According to DFT-LDA, CdHgS2 in P3m1 (+2.4% biaxial strain in the (10-10) plane) (remark: without LO-TO splitting) has a highest phonon wavenumber at q = 0 (without LO–TO splitting) of 294 cm-1.

At the GGA-PBE level, Cr2Ni12P7 in P-6, #174 shows a maximum site-projected spin moment of 2.900 Bohr magnetons.

According to BLYP, cubic CaRuO3 in Pm-3m (at 2.5 GPa) has a magnetic moment of 0.4 Bohr magnetons per atom.

At the GGA-PBE level, LaCoSb3 in C2/m, #12 shows a density of electronic states g(E) within roughly 0.2 eV on either side of the Fermi level of 0.450 states/eV per atom.

At the MACE-MPA-0 (machine-learned potential) level, Ti3VO8 in P2/m, #10 shows a softest optical mode frequency at q = 0 (negative if unstable) of -101.7 cm-1.

At the DFT-LDA level, HfOF2 in P4/mmm, #123 (at 3 gigapascals) shows an a-axis length of 4.047 Å, a c lattice constant of 3.895 Å, a density of 6.053 g/cm^3, a mean distance to the closest neighbouring atom of 1.985 Å and an average distance from the Hf site to its 6 nearest neighbors of 1.998 Å.

According to GGA-PBE, W5Co3Pt2 in P4/mmm, #123 has a density of electronic states g(E) within roughly 0.2 eV on either side of the Fermi level of 0.664 states/eV per atom.

At the vdW-DF-C09 level, CuGeSb2Te5 in P3m1 (remark: doubtful: it includes the strain energy of another functional's geometry) shows a ΔEf of -0.1 eV/atom.